Calculated properties

Compound  System  Functional  Remark  Result
OH-terminated amorphous Al2O3 (7.2 OH nm⁻²)  reaction [C5H7O2]* + MoCl5 → Cl* + [C5H7O2]MoCl4* at a full inhibitor layer of acetylacetone (enol) (bound by Hacac + OH* → C5H7O2* + H2O; 3.6 per nm²), less one molecule per cell,, 1.11 nm² cell  r²SCAN+rVV10  an unconfirmed saddle; one patch of a glass that a learned potential made; the slab has a lower form  r‡(Mo–O) for the reacting atoms 2.89 Å; r‡(Cl–Al) for the reacting atoms 2.44 Å; r‡(Mo–Cl) for the reacting atoms 2.39 Å; r‡(O–Al) for the reacting atoms 1.94 Å
amorphous SiO2 with 4.1 OH per nm²  reaction [C2H5O]* + MoOCl4 → Cl* + [C2H5O]MoOCl3 at a full inhibitor layer of ethanol (bound by EtOH + OH* → C2H5O* + H2O; 3.4 per nm²), less one molecule per cell,, 1.45 nm² cell  r²SCAN+rVV10  one patch of a glass that a learned potential made; the slab has a lower form  r‡(Mo–O) for the reacting atoms 2.11 Å; r‡(Cl–Si) for the reacting atoms 2.59 Å; r‡(Mo–Cl) for the reacting atoms 2.50 Å; r‡(O–Si) for the reacting atoms 1.79 Å
a-WO3 with 4.1 OH/nm² (W native oxide model)  reaction [C2H3O2]* + MoO2Cl2 → Cl* + [C2H3O2]MoO2Cl at a full inhibitor layer of acetic acid (bound by AcOH + OH* → C2H3O2* + H2O; 3.4 per nm²), 1.46 nm² cell  r²SCAN+rVV10  one patch of a glass that a learned potential made  r‡(Mo–O) for the reacting atoms 2.60 Å; r‡(Cl–W) for the reacting atoms 3.32 Å; r‡(Mo–Cl) for the reacting atoms 2.39 Å; r‡(O–W) for the reacting atoms 2.08 Å
a-Si3N4 with 4.3 NH2/nm² and 4.3 NH/nm²  reaction [C4H7O2]* + Mo(CO)6 → [C4H7O2]Mo(CO)5* + CO at a full inhibitor layer of butanoic acid (bound by nPrCOOH + NH2* → C4H7O2* + NH3; 4.3 per nm²), 1.16 nm² cell  r²SCAN+rVV10  one patch of a glass that a learned potential made; the slab has a lower form  r‡(Mo–O) for the reacting atoms 2.80 Å; r‡(Mo–C) for the reacting atoms 2.98 Å